Computed values

[r2SCAN+rVV10] a-Hf–Zr–Y–Si–O (18.3 at.% Hf, 9.2 at.% Zr, 3.4 at.% Y, 3.1 at.% Si and 66.1 at.% O) (remark: a learned potential made the glass; this method failed its lab check; its conductivities tend to be low): 100 K thermal conductivity by the Allen-Feldman (AF) method = 0.416 W/(m·K), 150 K thermal conductivity by the Allen-Feldman (AF) method = 0.578 W/(m·K), 200 K thermal conductivity by the Allen-Feldman (AF) method = 0.697 W/(m·K), 250 K thermal conductivity by the Allen-Feldman (AF) method = 0.783 W/(m·K), 400 K thermal conductivity by the Allen-Feldman (AF) method = 0.920 W/(m·K), 500 K thermal conductivity by the Allen-Feldman (AF) method = 0.962 W/(m·K)